Computed values

Compound; Symmetry; Theory; Resistivity times mean free path along worst axis [×10⁻¹⁶ Ω m²]
Pd2Zn; Pnma; r2SCAN; 26.5